Compound; Symmetry; System; Functional; Result
Bi3InS6; P21/m; -; r2SCAN+rVV10; volume 24.5 Å³ per atom
AgCuZnSiTeS3; P1; -; HSE; calculated band gap 2.32 eV
CuORb; No. 139; -; r2SCAN+rVV10; "shear modulus 13 GPa; Young's modulus 34 GPa"
LaO4Ra3; No. 12; -; GGA-PBEsol; "shear modulus 38 GPa; Young's modulus 98 GPa"
(111) Cu4ScSn surface; No. 216; -; r²SCAN; surface energy 0.92 J/m²
Ga3InN4; No. 8; -; the study of doping limits (r2SCAN, against HSE06's band edges); "n-type doping limit below the conduction-band bottom -1.43 eV; p-type doping limit above the valence-band top 0.44 eV; lower doping limit -1.43 eV"
(103) Pt5Si2Sr surface; No. 71; -; r²SCAN; surface energy 1.17 J/m²
B9MgN; No. 166; nickel interstitial (Ni_i); r²SCAN; "binding energy of one added Ni atom -3.08 eV; volume that one added Ni atom takes up 7.7 Å³; change of the cell's net moment with one Ni atom added 0.00 μB"